Simulation summary

formula, space group, method, result
monoclinic Tl2CdF8, C2/m, r2SCAN meta-GGA, hole mass (along a) 1.7 m_e; hole mass (along b) 4.5 m_e; hole mass (normal to the ab plane) 37 m_e
cubic Fr2YbAgBr6, Fm-3m, r2SCAN+rVV10, formation energy -1.71 eV/atom
triclinic Co3Al2Si3, P-1, r2SCAN meta-GGA, magnetisation 0.12 T; spin polarisation at Fermi level -18 %
tetragonal Th5GeSb4, I4/m, r2SCAN+rVV10, interband ε2 (3 eV) 14; interband ε2 (5 eV) 8.6
La12Ni6Ga, Im-3, r2SCAN meta-GGA, mean Bader basin volume (La) 28.5 Å³; mean Bader basin volume (Ni) 22.6 Å³; mean Bader basin volume (Ga) 40.9 Å³
monoclinic Ba3Pd4Ag2, C2/m, r2SCAN meta-GGA, mean Bader charge (Ba) 1.22 e; mean Bader charge (Pd) -0.72 e; mean Bader charge (Ag) -0.38 e
TiTaO4, Cmmm, r2SCAN+U, mean Bader charge (Ti) 2.12 e; mean Bader charge (Ta) 3.03 e; mean Bader charge (O) -1.29 e
Y5Au2Si2, Cmce, r2SCAN meta-GGA, field gradient Vzz (Si) 2.83 ×10²¹ V/m²; field gradient's asymmetry (Si) 0.45